Task: estimate the r2SCAN+rVV10 result for the reaction BCl3 → BCl2* + Cl* (dissociative adsorption) on bare wurtzite ZnO(10-10) (1.34 nm² surface cell).
Answer: length of the newly formed B–O bond in the product 1.33 Å and length of the newly formed Cl–Zn bond in the product 2.30 Å